First-principles data

According to PBEsol, V at the (11-21)[1-100] symmetric tilt grain boundary in hcp Ru (one solute atom per 0.84 nm²) (remark: only its sign in r2SCAN was checked against measurements) has a solute-induced change in the work of separation per solute atom in the Rice-Wang model, lowest-energy site on either fracture surface (negative = embrittling) of -0.05 eV.

At the PBEsol level, F impurity at the Σ5 (210)[001] symmetric tilt grain boundary in face-centered cubic Au (one segregated atom for every 0.76 nm² of boundary) (remark: only its sign in r2SCAN was checked against measurements) shows a change in Griffith work of interfacial separation per solute atom (Rice-Wang, negative if embrittling), solute kept at the site where cleavage finds it of -0.62 eV.

According to RPBE, W_Al substitutional defect at the coincidence-site interface of Al₃Sc(111) and Ta-terminated WC-structured TaN(0001) (0.87 nm² of interface per solute atom, surface cell ratio 1:4, relative rotation 0°, residual TaN strain -1.6% / -1.6%) (remark: the same calculation in r2SCAN missed its lab check; an idealized interface, with no sites tried inside the TaN; the conductor would break within itself first) has a Rice-Wang change in cleavage work per impurity atom (negative when embrittling), impurity left on the TaN side of the cleaved interface of 1.59 eV.

At the PBEsol level, Br at the Mo Σ3 (112) symmetric tilt GB with [11̄0] tilt axis (bcc) (one segregated atom for every 0.73 nm² of boundary) (remark: only its sign in r2SCAN was checked against measurements) shows a change in Griffith work of interfacial separation per solute atom (Rice-Wang, negative if embrittling), solute kept at the site where cleavage finds it of -4.42 eV.

According to PBEsol, Ge at the coincidence interface of Cu(111) with Ta-terminated WC-type TaN(0001) (one solute atom per 0.66 nm², matched at 4:3 surface cells, rotated by 30°, TaN strained by -0.6% and -0.6%) (remark: the same calculation in r2SCAN missed its lab check; an idealized interface, with no sites tried inside the TaN; the conductor would break within itself first) has a Rice-Wang change in cleavage work per impurity atom (negative when embrittling), impurity left on the TaN side of the cleaved interface of -0.50 eV.

At the RPBE level, Si at the Σ19 (331)[1-10] symmetric tilt grain boundary in fcc Cu (one solute atom per 1.11 nm²) (remark: only its sign in r2SCAN was checked against measurements) shows a solute-induced change in the work of separation per solute atom in the Rice-Wang model, lowest-energy site on either fracture surface (negative = embrittling) of -0.10 eV.